First-principles data

Q: What does PBEsol, with HSE06's band energies give for Na2CdSiO4 in I-42m?
A: The electron mobility in the basal plane, where the crystal is tetragonal, trigonal or hexagonal is 74 cm²/(V s).